DFT results

Task: estimate the RPBE//rev-vdW-DF2 result for H2 on Al3Ti(110) with Al termination and an Cl precoverage of 11.4 per nm² (1.4 nm² cell) (remark: the layer has a lower arrangement that the search missed; may include a further rebuilding of the surface; a rough estimate, and no saddle).
Answer: energy to press the molecule through the layer, relative to the gas 1.62 eV

Q: What does rev-vdW-DF2 give for MoO2Br2_ad on the Si termination of tetragonal MoSi2(112) already bearing Br adatoms at an areal density of 6.5 nm⁻² (1.24 nm² cell) (remark: the layer has a lower arrangement that the search missed; a rough estimate, and no saddle)?
A: The energy to press the molecule through the layer, relative to the gas is 0.29 eV.